Computed values

cubic Cu4 In1 Y1 in F-43m; DFT (r2SCAN); formation energy ΔE$_{cp}$ relative to the most competing phases: -26 meV/atom; Fermi-level density of states: 0.04 per eV per atom
tetragonal Ni9 Ta2 W1 (116) surface in I4/mmm, non-spin-polarized; DFT (r2SCAN); E$_{vac}$ − E$_{F}$: 5.0 eV
Ca3SnO4 in P-1; DFT (r2SCAN); mean atomic volume: 15 Å^3/atom
Ti3VO8 in C222; spin-polarised G₀W₀@HSE06 (with r2SCAN+U's spin-orbit coupling added); CBM spin splitting (G0W0+SOC, HSE06 starting point): 0.16 eV; E$_{g}$ (HSE06+G0W0+SOC): 2.58 eV; HSE06+G0W0+SOC energy of the lowest empty d level relative to the conduction band minimum: 0.00 eV
BiCo2GaO5 in P1; r2SCAN+U+rVV10; mean atomic volume: 12 Å^3/atom
orthorhombic Co1 Cr4 Ni3 V8 in Cmmm; DFT (r2SCAN); formation energy: -0.1 eV atom⁻¹
orthorhombic Mo2 Sb2 Te1 in Pbcn, non-spin-polarized; r2SCAN+rVV10; formation energy: 0.1 eV atom⁻¹
orthorhombic ordered Ba$_{0.5}$Sr$_{0.5}$Be$_{2}$P$_{2}$ in Cmmm; hybrid DFT (HSE06); theoretical direct gap E$_{g}$^dir: 1.25 eV